Simulation summary

We ran DFT (PBEsol) on Ga2Al4N3As3 [P3m1] and found that its lowest zone-centre optic mode frequency (negative when imaginary) is 41.33 cm⁻¹.